LAK on r2SCAN geometries predicts that an O atom (bonded to 1 In, 1 Ga and 2 Zn; 2.98 Å from the defect) at an O vacancy holding two H (charge 0; as two H on metals; the missing O was bonded to 3 In and 1 Zn; nearest metals In at 2.0 Å, In at 2.1 Å, Zn at 2.5 Å, In at 2.6 Å and Zn at 3.2 Å) in In-Ga-Zn oxide (amorphous, 2:1:3 metal atomic ratio) (remark: such values missed their lab check; a learned potential made the glass) has a ¹⁷O quadrupole coupling constant (C_Q) of 3.39 MHz.